formula & system & theory & remark & ground-state QTAIM charge of Zr [e] & Bader charge on Zr in the core-hole state, including the charge of the hole [e] & ΔN_Bader of the adsorbate (core-hole state minus ground state, overestimates charge transfer) \\
\hline
pristine monoclinic ZrO2(-111) & Zr atom (bonded to 4 N, and to 2 O of the surface) of intact adsorbed Zr(NMe2)4, coverage 0.75 × 10¹⁴ cm⁻² & r2SCAN on r2SCAN+rVV10 geometries & at best metastable, as a reacted form is lower & 2.48 & 2.43 & 0.30 \\